Calculated properties

Ba<sub>3</sub>P<sub>2</sub>S<sub>8</sub> (barium tetrathiophosphate) in #166 | r²SCAN+rVV10 shifted to the HSE06 gap | n(E ⊥ c) at 589 nm 2.40 | real part of the refractive index for E ∥ c at 589 nm 2.36
Sr5Au2N2 in C2/m | r²SCAN+rVV10 | (ρλ)_max (worst transport axis) 84.1 ×10⁻¹⁶ Ω m²
B<sub>2</sub>Fe<sub>2</sub>Y in #139 | DFT-r2SCAN | unscreened Drude ħω_p 3.48 eV | lowest unscreened intraband plasma energy over electric-field directions 3.35 eV | lowest plasmon excitation energy 15.32 eV | percentage of solar radiation absorbed by an opaque slab 47 % | luminous transmittance of a 10 nm thick film 25 % | spectral width of the hyperbolic regime 0.00 eV
C<sub>15</sub>H<sub>13</sub>N<sub>5</sub>O<sub>2</sub> in #7 | r²SCAN+rVV10 | energy above hull (E<sub>hull</sub>) 262 meV per atom | E<sub>coh</sub> per atom 5.09 eV per atom | ρ 1.43 g cm⁻³
C<sub>12</sub>H<sub>28</sub>N<sub>2</sub>O<sub>4</sub>Pd in #2 | r²SCAN+rVV10 shifted to the HSE06 gap | threshold energy for direct absorption of 1 per micrometer 5.09 eV | theoretical absorption onset relative to the band gap 0.30 eV | threshold energy for direct absorption of 10 per micrometer 5.43 eV | direct optical absorption coefficient α at λ = 589 nm 0.00 per μm | ideal solar cell efficiency η (thickness L = 0.5 μm, direct absorption) 0.0 %
HfNi<sub>4</sub>P<sub>2</sub> in #136 | DFT-r2SCAN | bulk elastic modulus 216 GPa
MnRuAs6 in C2/m | DFT-r2SCAN | d<sub>NN</sub>(Ru–As) 2.44 Å | nearest-neighbour As–As distance 2.48 Å | d<sub>NN</sub>(Mn–As) 2.50 Å
PtRh<sub>2</sub>Y<sub>3</sub> in #123 | DFT-r2SCAN | spectral width of the hyperbolic regime 0.00 eV | average interband ε₂ between 800 and 2500 nm 33
Mg<sub>4</sub>Rh<sub>2</sub>Y in #136 | DFT-r2SCAN | EFG V<sub>zz</sub> (Y) -5.08 ×10²¹ V/m² | η<sub>Q</sub>(Y) 0.76 | EFG V<sub>zz</sub> (Mg) 1.49 ×10²¹ V/m² | η<sub>Q</sub>(Mg) 0.28 | modulus of the magnesium nuclear quadrupole coupling e²Qq/h 7.17 MHz | highest Mg NQR frequency 2.12 MHz
CoO<sub>7</sub>Sr<sub>3</sub>Ta in #42 | DFT-HSE06 | theoretical E<sub>g</sub>^dir 2.54 eV | bandgap calculated with spin–orbit coupling (SOC) 1.93 eV
BaZn2Al2 in I4/mmm | DFT-r2SCAN | ε<sub>2</sub> at 0.5 eV excluding the intraband (Drude) term 21 | ε<sub>2</sub> at 0.75 eV excluding the intraband (Drude) term 17 | ε<sub>2</sub> at 1 eV excluding the intraband (Drude) term 16 | ε<sub>2</sub> at 1.25 eV excluding the intraband (Drude) term 22 | ε<sub>2</sub> at 1.5 eV excluding the intraband (Drude) term 24 | ε<sub>2</sub> at 2 eV excluding the intraband (Drude) term 21
CaZnTeO5 in C2/c | DFT-r2SCAN | density of states effective mass for electrons 0.38 m_0 | electron effective density of states (Nc) at 300 K 5.9e+18 cm⁻³ | ΔE to next CB 2.38 eV | effective mass (holes) 2.6 m_0 | density-of-states mass m<sub>d</sub>* for holes 5.2 m_0 | effective density of states at the valence band edge at 300 K 3e+20 cm⁻³
CaLaSn<sub>4</sub> in #63 | DFT-r2SCAN | reflectance at a wavelength of 450 nm 61 % | reflectance at a wavelength of 550 nm 63 % | reflectance at a wavelength of 633 nm 63 % | reflectance at a wavelength of 650 nm 63 %
CuNi<sub>3</sub> in #139 | DFT-r2SCAN | ε<sub>2</sub> at 3 eV excluding the intraband (Drude) term 9.9 | ε<sub>2</sub> at 5 eV excluding the intraband (Drude) term 4.4
BiBr<sub>6</sub>CaK in #163 | r²SCAN+rVV10 | ab-plane effective electron mass 5.0 m_0 | m<sub>e</sub>*[001] 18 m_0
Ca<sub>2</sub>Ge<sub>4</sub>Pd<sub>3</sub>Zn in #115 | DFT-r2SCAN | PDOS(E<sub>F</sub>) of calcium 3d orbitals per eV per atom of Ca 0.32 | PDOS(E<sub>F</sub>) of palladium 4d orbitals per eV per atom of Pd 0.28 | PDOS(E<sub>F</sub>) of zinc 3d orbitals per eV per atom of Zn 0.018 | PDOS(E<sub>F</sub>) of germanium 4s orbitals per eV per atom of Ge 0.068 | PDOS(E<sub>F</sub>) of germanium 4p orbitals per eV per atom of Ge 0.50